trigonal NaF₃ (P3̄c1, no. 165); r2SCAN, harmonic; r2SCAN frequency of the lowest optical mode at Γ (negative values denote imaginary frequencies) -25 cm⁻¹; maximum Γ-point phonon frequency ω_max (r²SCAN, no non-analytic term correction) 596 cm⁻¹; lowest r2SCAN vibrational frequency among modes that double the unit cell (negative for an imaginary mode) 37 cm⁻¹; frequency of the leading phonon instability in r²SCAN (negative, 0 if no mode is unstable) -25 cm⁻¹; ω_max (r2SCAN) 620 cm⁻¹